formula & symmetry & case & theory & remark & result \\
\hline
potassium tetrafluoropalladate(II) (K₂PdF₄) & P4/mmm & neutral fluorine vacancy defect, 28-atom cell, from the pure elements & DFT-HSE06 & doubtful: it includes the strain energy of another functional's geometry & formation energy 3.88 eV \\
(112̄0)-oriented Rh₄YMgSb₂ surface & R3̄m & 8.9 Å film & DFT-PBEsol & - & work function 4.00 eV \\
GaZn₃Ag₁₂ & P4/mmm & - & DFT-PBEsol & - & density of states within about 0.4 eV of the Fermi level 0.282 states/eV per atom \\
Ta2Te8ICl & P1 & - & r²SCAN+D3(BJ) & - & volume 30.8 Å³ per atom \\
RbC₂O₂ & P1̄ & arsenic incorporated on the carbon sublattice, 1 in 12 & DFT-PBEsol & doubtful: it relaxed to a cell whose proportions differ from the given one's by over 8% & net spin moment of the cell 0.999 μB; largest spin moment on one atom 0.146 μB \\
PtK₃H₅ & P4/mbm & iron incorporated on the platinum sublattice, 1 in 4 & TASK & - & calculated widest gap near the Fermi level 2.015 eV; calculated gap between filled and empty levels 2.015 eV \\
CoIr₂Nb & P4/mmm & iron incorporated on the cobalt sublattice, 1 in 8 & PET-OMat-S (machine-learned potential) & - & substitution energy 0.14 eV \\
AlNi₃U₂ & P6₃/mmc & - & DFT-r2SCAN & - & magnetic moment 0.55 μB per atom \\
AuPd₃Ca₂As₄ & P4̄m2 & neutral arsenic vacancy defect (site 3 of 3), 40-atom cell, from the pure elements & PET-MAD-S 1.6 (machine-learned potential) & - & formation energy 1.41 eV \\
Pt2AuSn4 & R-3m & (10-11) surface, 11.3 Å film & r²SCAN+rVV10+SOC & doubtful: it includes the strain energy of another functional's geometry & surface energy 0.90 J/m² \\
Sn₃Ge₃Si & Imm2 & neutral tin vacancy defect (site 2 of 6), 28-atom cell, from the pure elements & r²SCAN+SOC & doubtful: it includes the strain energy of another functional's geometry & formation energy 2.08 eV \\
In₂Pd₅Ge & Pbam & zinc incorporated on the indium sublattice, 1 in 8 & r²SCAN+SOC & - & density of states within about 0.4 eV of the Fermi level 0.355 states/eV per atom \\